Calculated properties

Within transition-state theory on rev-vdW-DF2//r²SCAN+rVV10, bis(ethylcyclopentadienyl)ruthenium adsorbed on a full inhibitor layer of aniline (bound by aniline + OH* → C6H6N* + H2O; 4.6 per nm²) on hydroxylated monoclinic HfO$_2$(-111) surface with 2.3 terminal and 2.3 bridging OH groups per nm² (1.31 nm² surface unit cell, gas-phase pressure of 10 Pa) (remark: not checked against measurements; with estimated vibrations) is found to have a lg θ$_{eq}$ for molecular adsorption at 250 °C, with no reactions considered of -9.9.
MoCl5 adsorbed on a full inhibitor layer of pinacolborane (bound by HBpin → BC6H12O2* + ½ H2; 2.7 per nm²), less one molecule per cell, on W(110) (clean surface) (1.48 nm² surface unit cell, gas-phase pressure of 10 Pa) was studied in transition-state theory on r²SCAN+rVV10 (remark: not checked against measurements; with estimated vibrations), where its lg θ$_{eq}$ for molecular adsorption at 400 °C, with no reactions considered equals 0.0.
Within transition-state theory on r²SCAN+rVV10, Mo(CO)6 adsorbed on (101) surface of α-cristobalite SiO$_2$ at a coverage of 4.9 NH$_2$ nm⁻² (1.63 nm² surface unit cell, gas-phase pressure of 10 Pa) (remark: not checked against measurements; the slab has a lower form; the surface is metastable, as it has a lower form) is found to have a lg θ$_{eq}$ for molecular adsorption at 250 °C, with no reactions considered of -8.6.
Within transition-state theory on optB88-vdW//r²SCAN+rVV10, bis(ethylcyclopentadienyl)ruthenium adsorbed on a full inhibitor layer of 3-hexyne (bound by hexyne + H* → C6H11*; 3.1 per nm²) on TiN(111) surface with a full O monolayer at bulk-continuation N sites, one in three O present as O-H (1.62 nm² surface unit cell, gas-phase pressure of 10 Pa) (remark: not checked against measurements; with estimated vibrations) is found to have a lg θ$_{eq}$ for molecular adsorption at 250 °C, with no reactions considered of -7.3.